At the r²SCAN ΔSCF on r²SCAN+rVV10 geometries level, a V atom (in Cl3V; bonded to 3 Cl, and to 2 O of the surface) of the adsorbed product of the step O-H* + VCl4 → O-VCl3* + HCl on (101)-oriented α-cristobalite SiO2 with a single-silanol surface concentration of 4.9 × 10¹⁴ cm⁻² (coverage = 0.61/nm2) (remark: its lab check passed, but had no case like this; its calibration, in a metal, may not carry over; the product may have lower forms; less sure, as electrons probably drifted into a level that the hole pulls down; about the mean of a spin-split line; less sure for a transition metal in a compound) shows a BE(V 2p3/2) relative to E_vac of the surface prior to adsorption (single-line experimental calibration) of 522.62 eV.